Calculated properties

| Crystal | Symmetry | Functional | Remark | Highest-frequency Γ mode without LO–TO splitting [cm⁻¹] |
|---|---|---|---|---|
| V4Cr2N3 | C2 | r2SCAN meta-GGA | without LO-TO splitting | 682 |